DFT results

Ni₂Co₂Ru (C2/m), (100) facet, 7.2-Å-thick slab by AM05 → N(E) within ~0.2 eV of E_F 1.708 states/eV per atom, spin polarization near the Fermi level -34.11 %, largest local magnetic moment (spin contribution) 1.514 Bohr magnetons
AlAg₄Au (Cmmm), (010) facet, 12.5-Å-thick slab by mBEEF → N(E) within ~0.2 eV of E_F 0.300 states/eV per atom
Mo₃W₅ (P4/mmm), (110) facet, 11.1-Å-thick slab by r2SCAN+SOC (remark: doubtful) → N(E) within ~0.2 eV of E_F 0.686 states/eV per atom
ZnIr₅Ta₄ (P4/mmm), (101) facet, 11.4-Å-thick slab by optPBE-vdW → N(E) within ~0.2 eV of E_F 0.759 states/eV per atom
Cu₂Au₄Ba₃ (C2/m), (010) facet, 4.6-Å-thick slab by PBEsol → N(E) within ~0.2 eV of E_F 0.432 states/eV per atom
InPt₃Rh (Cmcm), (001) facet, 3.9-Å-thick slab by PBEsol → N(E) within ~0.2 eV of E_F 1.164 states/eV per atom
CuPd₂Fe, (100) thin film, ~8 Å thick ({110} of the parent tetragonal lattice), outermost Cu replaced by Zn by r²SCAN → N(E) within ~0.2 eV of E_F 0.636 states/eV per atom, spin polarization near the Fermi level -66.41 %, largest local magnetic moment (spin contribution) 3.541 Bohr magnetons
fluorite-type In₂Pt, (311) facet, 7.7-Å-thick slab by LDA → N(E) within ~0.2 eV of E_F 0.511 states/eV per atom
TiAgAl2 (I-4m2) by r2SCAN+SOC → N(E) within ~0.2 eV of E_F 0.731 states/eV per atom, mean Fermi speed 4.078 10⁵ m/s
Co₂CsP₂ (I4/mmm) by LDA → N(E) within ~0.2 eV of E_F 0.545 states/eV per atom
Sn₄CuAu₂ (C2/m), (001) facet, 11.7-Å-thick slab by HSE12 → N(E) within ~0.2 eV of E_F 0.312 states/eV per atom
ScCaSe₂, (100) thin film, roughly 8 Å in thickness, a {110} face of the cubic parent, outermost calcium substituted with barium by LDA → N(E) within ~0.2 eV of E_F 0.512 states/eV per atom
Rh₂Ge, (100) thin film, thickness ≈ 11 Å, Ir substituted for the outermost Rh by PBEsol → N(E) within ~0.2 eV of E_F 0.898 states/eV per atom
Ru₃Ta, (0001) thin film, thickness ≈ 9 Å, Rh substituted for the outermost Ru by N12-SX → N(E) within ~0.2 eV of E_F 0.499 states/eV per atom
Sn₆Co₄Mg (I4̄2m), (001) facet, 4.7-Å-thick slab by LDA (remark: doubtful) → N(E) within ~0.2 eV of E_F 1.313 states/eV per atom
NiRu₄ (Immm), (001) facet, 6.5-Å-thick slab by HISS → N(E) within ~0.2 eV of E_F 0.566 states/eV per atom
In₄Pd (P4/nbm), (001) facet, 11.6-Å-thick slab by LDA → N(E) within ~0.2 eV of E_F 0.383 states/eV per atom
Lu2BiO2 (I4/mmm), (101) surface, 7.2 Å film by HSE06 → N(E) within ~0.2 eV of E_F 0.187 states/eV per atom
YB (Cmcm), (100) surface, 7.0 Å film by r²SCAN → N(E) within ~0.2 eV of E_F 0.630 states/eV per atom
Pd₂Nb (I4/mmm), (110) facet, 7.1-Å-thick slab by HSEsol → N(E) within ~0.2 eV of E_F 0.569 states/eV per atom
BiZnMg (C2/m), free-standing 2D crystal, 1 layer thick by r2SCAN+D3(BJ) → N(E) within ~0.2 eV of E_F 0.170 states/eV per atom
Nb₂ZrC₃ (Immm), (010) facet, 6.8-Å-thick slab by v2-sregTM → N(E) within ~0.2 eV of E_F 0.254 states/eV per atom
CuAg₂ (P4/nmm) by r²SCAN → N(E) within ~0.2 eV of E_F 0.268 states/eV per atom
Al₃Fe₄Si (P4/mmm) by TM → N(E) within ~0.2 eV of E_F 0.908 states/eV per atom, spin polarization near the Fermi level -60.52 %, largest local magnetic moment (spin contribution) 0.708 Bohr magnetons
Ga₄Co₅Mg (P4/mmm), (110) facet, 6.1-Å-thick slab by PBEsol → N(E) within ~0.2 eV of E_F 1.149 states/eV per atom, spin polarization near the Fermi level -54.23 %, largest local magnetic moment (spin contribution) 0.855 Bohr magnetons
In₃Rh₂Ir (Cmmm), (010) facet, 13.1-Å-thick slab by r²SCAN → N(E) within ~0.2 eV of E_F 0.498 states/eV per atom
AlYC (Cmcm), (110) facet, 6.5-Å-thick slab by r2SCAN+SOC → N(E) within ~0.2 eV of E_F 0.293 states/eV per atom
Al₂Y₄La (R3̄m) by v2-sregTM → N(E) within ~0.2 eV of E_F 0.875 states/eV per atom
Y₂SiS (I4₁/amd), (101) facet, 10.1-Å-thick slab by r2SCAN+SOC → N(E) within ~0.2 eV of E_F 0.228 states/eV per atom
Y₂SiSe (R3̄m), (112̄0) facet, 8.1-Å-thick slab by PBEsol → N(E) within ~0.2 eV of E_F 0.449 states/eV per atom
Ga₂Ag₂MgSr, (101̄0) thin film, thickness ≈ 12 Å, Zn substituted for the outermost Ag by r²SCAN (remark: doubtful) → N(E) within ~0.2 eV of E_F 0.306 states/eV per atom
Sn₄Ni₃ (R3̄m) by BEEF-vdW → N(E) within ~0.2 eV of E_F 0.385 states/eV per atom